Simulation summary

LaIn₃ in Pm-3m was studied in r²SCAN + Boltzmann transport with electron-phonon scattering (remark: this method missed its lab check), where its ρph(295 K) equals 18.1 micro-ohm cm and its EMFP at 295 K (ρλ product / phonon-limited resistivity) equals 6.81 nm.